First-principles data

W3S8O (space group Cmmm), 6 GPa; DFT-PBEsol; density of states within about 0.4 eV of the Fermi energy: 0.518 states/eV per atom
BiSc6SbPS3 (space group C2); DFT (r2SCAN); density of states within about 0.4 eV of the Fermi energy: 0.419 states/eV per atom; ω_max(Γ) of the simulation cell: 311.2 1/cm; energy relative to the composition-weighted average of Sc6Bi2PS3 and Sc6Sb2PS3 in their C2/m forms: 0.584 meV atom⁻¹
tantalum tungsten sulfide TaWS4 (space group P1); optB88-vdW; density of states within about 0.4 eV of the Fermi energy: 0.446 states/eV per atom
intermetallic Co4NiPtGa6 (space group I4/mmm), 10 GPa; DFT (r2SCAN); density of states within about 0.4 eV of the Fermi energy: 0.352 states/eV per atom
lutetium nickel oxide Lu3Ni2O6 (space group I4/mmm), keeping the La3Ni2O6 lattice; hybrid DFT (HSE06); density of states within about 0.4 eV of the Fermi energy: 0.058 states/eV per atom
Si5C (space group P-6m2), ε_[1-100] = -3%, uniaxial; DFT-PBEsol; density of states within about 0.4 eV of the Fermi energy: 0.164 states/eV per atom; strain energy: 6.122 meV atom⁻¹; uniaxial tensile stress (negative in compression): -4.150 GPa
Sn4Ge2Si3C3 (space group P1); DFT-PBEsol (remark: doubtful: it relaxed to a cell whose proportions differ from the given one's by over 8%); density of states within about 0.4 eV of the Fermi energy: 0.176 states/eV per atom; Voigt–Reuss–Hill shear modulus: 42.70 GPa; isotropic Young's modulus in the Voigt–Reuss–Hill (VRH) scheme: 109.4 GPa; ω_max(Γ) of the simulation cell: 581.7 1/cm; energy relative to the composition-weighted average of Ge2SiC and Sn2SiC in their R3m forms: 14.35 meV atom⁻¹; Voigt-Reuss-Hill Poisson ratio ν_VRH: 0.282
Sn2Sc6SiTe3 (space group C2/m), 1.5 GPa; HSEsol+SOC; density of states within about 0.4 eV of the Fermi energy: 0.177 states/eV per atom
scandium manganese silver carbide Sc2MnAgC (space group P4/mmm); WC; density of states within about 0.4 eV of the Fermi energy: 0.666 states/eV per atom; highest spin magnetic moment among all atomic sites: 2.893 μB
Ga3NSbAs (space group Cc); DFT-PBEsol; density of states within about 0.4 eV of the Fermi energy: 0.096 states/eV per atom; Voigt–Reuss–Hill shear modulus: 42.83 GPa; isotropic Young's modulus in the Voigt–Reuss–Hill (VRH) scheme: 108.7 GPa; ω_max(Γ) of the simulation cell: 577.1 1/cm; energy relative to the composition-weighted average of Ga3NAs2 and Ga3NSb2 in their Imm2 forms: 16.57 meV atom⁻¹; Voigt-Reuss-Hill Poisson ratio ν_VRH: 0.269
intermetallic AgNi5 (space group Cmmm); DFT (r2SCAN); density of states within about 0.4 eV of the Fermi energy: 1.160 states/eV per atom; spin polarisation in the vicinity of the Fermi level: -74.63 %; highest spin magnetic moment among all atomic sites: 0.787 μB
Co4Ca2Si2GeSb (space group Amm2); HISS; density of states within about 0.4 eV of the Fermi energy: 0.199 states/eV per atom; energy relative to the composition-weighted average of CaCo2SiGe and CaCo2SiSb in their I4mm forms: 10.73 meV atom⁻¹
HfRh2Zn (space group Immm); DFT-PBEsol; density of states within about 0.4 eV of the Fermi energy: 0.267 states/eV per atom
B2 ZnSc (space group Pm-3m); DFT-PBEsol; density of states within about 0.4 eV of the Fermi energy: 0.863 states/eV per atom; ω_max(Γ) of the simulation cell: 217.2 1/cm
CoRuPd2Si2 (space group P-4m2); hybrid DFT (HSE06); density of states within about 0.4 eV of the Fermi energy: 0.212 states/eV per atom; spin polarisation in the vicinity of the Fermi level: -40.70 %; highest spin magnetic moment among all atomic sites: 2.007 μB
Zr6CN5 (space group P4/mmm); hybrid DFT (HSE06); density of states within about 0.4 eV of the Fermi energy: 0.254 states/eV per atom